Simulation summary

r2SCAN-D4/SMD//B3LYP-D4 predicts that the aqueous cleavage of the Si-O bond of Si(OSi(OH)3)2F-OSi(OH)3 (a cluster model of SiO2) by HF with H3O⁺ (3 further explicit waters, etchant at 1 mol/L, its parts already together, associative path) (remark: this method missed its lab check) has a free energy of the pre-reaction complex with respect to the isolated reactants at 25 °C of 15.9 kJ/mol, a G(TS1) − G(separated reactants) for Si–F bond formation with H transfer at 25 °C of 63.3 kJ/mol, a ΔG_IM relative to the sum of the isolated reactants (adduct intermediate, T = 25 °C) of 52.2 kJ/mol and a relative free energy of the product complex (PC) at 25 °C, with the sum of the isolated reactants set to zero of 18.0 kJ/mol. CCSD(T)//ωB97X-D3(BJ) gives the gas-phase dissociative electron attachment e⁻ + HfHCl → HfCl + H⁻ (remark: not checked against measurements) a thermochemical threshold at 0 K of 2.09 eV. B2GP-PLYP-D3(BJ)//ωB97X-D3(BJ) gives the reaction W(CO)4(g) + e⁻ → W(CO)3(g) + CO⁺(g) + 2e⁻ (remark: not checked against measurements) a thermochemical threshold at 0 K of 16.01 eV. r2SCAN meta-GGA gives substitutional Ca on the Mo site at the maximum of the generalized stacking fault energy (GSFE) curve for 1/2[11-1] slip on the (112) plane in Mo (Im-3m, no. 229) (remark: not checked against measurements; the reference site may not be converged) an E_seg at the site nearest the fault plane, negative for binding of -1.024 eV. ωB97M-V//ωB97X-D3(BJ) predicts that the gas-phase dissociation [(LiI)2]⁻ (rearranged) → LiI⁻ + LiI (remark: not checked against measurements) has an E_diss at 0 K of 1.54 eV. r2SCAN meta-GGA gives a Ta atom (bonded to 6 N at 2.02 to 2.44 Å and 2 Ta at 2.72 to 2.76 Å; 2.0 Å into the electrode from the electrode's outer plane) in a stack of monoclinic HfO2(001) between TaN(001) electrodes (remark: one small model of the interface; the stack has a lower, rebuilt form) a topological (Bader) charge of Ta in the ground state of 1.78 e. r2SCAN on r2SCAN+rVV10 geometries gives the reaction B-O + H2O → B-OH + H-O of one molecule with one B-O bond in borosilicate glass with four B to 15 Si (modelled as Si30B8O72) (at one 1.37 Å bond picked for a low transition state, with the attacked B bonded to 3 O, and the leaving O to 1 B and 1 Si at an angle of 124° to the bond) (remark: barely checked against measurements; the glass is a bond-switching model; probably about 0.2 eV too low, to judge by coupled cluster on molecules) a transition-state energy relative to the gas-phase molecule and pristine glass of 0.44 eV and an activation energy E_a from the lowest-energy pre-reaction state at the bond of 0.83 eV. ωB97M(2)//PBE0-D3(BJ) gives the gas-phase reaction TaF4(NiPr2) → TaF4(NHiPr) + propene (remark: not checked against measurements) a 298 K reaction enthalpy of 72.5 kJ/mol. RPBE//PBE0-D3(BJ) gives the gas-phase reaction SiH3OCH(CH3)2 → SiH2OCH(CH3)2 + H (remark: not checked against measurements) a ΔH_r(T = 298 K) of 350.0 kJ/mol. RPBE predicts that an adsorbed W monomer on clean θ-TaN(0001) (Ta-terminated) (remark: the same calculation in r2SCAN+rVV10 missed its lab check on barriers) has a lowest hopping diffusion barrier of 0.332 eV. HSE06 on r2SCAN geometries gives an O atom (bonded to 3 Zn; 3.35 Å from the defect) at interstitial H (charge -1; as a hydroxyl; nearest metals Zn at 2.3 Å, Zn at 2.4 Å, Zn at 2.8 Å, Zn at 2.8 Å and In at 2.8 Å) in amorphous In-Ga-Zn oxide (In:Ga:Zn = 5:1:6) (remark: such values missed their lab check; a learned potential made the glass; it may ionize in a larger cell; metals trap two of the electrons, and in HSE06 such forms are almost never as stable as charge +1; includes a lasting rearrangement of the glass) a ¹⁷O C_Q of 4.21 MHz. PBEsol on r2SCAN+rVV10 geometries gives an unsupported 6-cation-layer (001) slab cleaved from ferroelectric o-ZrO2 (Pca21) (polar axis c, with 1 × (3 O replaced by 2 N) on each face per 27 Å² cell, faces named by its polarization as cut) (remark: not checked against measurements) a parent-crystal ΔE vs. bulk monoclinic (P21/c) of 52.3 meV per cation. transition-state theory on HSE06-D3(BJ)//r2SCAN+rVV10 with a ωB97M-V cluster correction predicts that the etch step (*Ge)(*Si)SiCl2 + HCl(g) → (*Si)SiCl3 + *GeH (HCl breaking the Si-Ge back bond; once the site has reacted with 1 Cl2; Ge in place of one of the site's Si neighbours) on Si(100)-(2×1):Cl with one Cl on each dimer atom (1.18 nm² cell) (remark: r2SCAN+rVV10 missed its lab check on barriers; includes the strain of a crowded layer) has a log10 of the rate per empty site in s⁻¹ for gas-phase reactant at 1 Torr crossing the barrier at 25 °C of -23.4, a log10 of the rate per empty site in s⁻¹ for gas-phase reactant at 1 Torr crossing the barrier at 250 °C of -12.2, a log10 of the rate per empty site in s⁻¹ for gas-phase reactant at 1 Torr crossing the barrier at 600 °C of -6.1 and a log10 of the rate constant (s⁻¹) from the adsorbed state at 25 °C of -16.4. RPBE ΔSCF on r2SCAN+rVV10 geometries predicts that an N atom (bonded to 2 N, and to Rh of the surface) of intact adsorbed benzotriazole on pristine rhodium (111) substrate (coverage 1.01 per nm²) (remark: its lab check passed, but had no case like this) has a N 1s binding energy (referenced to the Fermi level, calibrated to one measured line) of 399.17 eV. transition-state theory on r2SCAN+rVV10 predicts that tricarbonyl(cycloheptatriene)molybdenum adsorbed on a full inhibitor layer of bis(dimethylamino)dimethylsilane (bound by SiMe2(NMe2)2 + H* → SiC4H12N* + C2H7N; 2.1 per nm²) on amorphous SiO2 with 4.1 OH per nm² (1.45 nm² cell, gas at 10 Pa) (remark: not checked against measurements; one patch of a glass that a learned potential made; the slab has a lower form; with estimated vibrations) has a log10(equilibrium coverage) of the molecularly adsorbed species at 250 °C, as a fraction of sites and with reactions neglected of -6.8. r2SCAN meta-GGA predicts that an O atom (bonded to 3 In and 1 Zn at 2.06 to 2.27 Å) in amorphous multicomponent oxide with In, Ga and Zn cations in a mole ratio of 3:2:1 (defect-free, quenched sample 2) (remark: such values missed their lab check; a learned potential made the glass) has a ¹⁷O C_Q of 2.59 MHz and a η (EFG) of 0.76.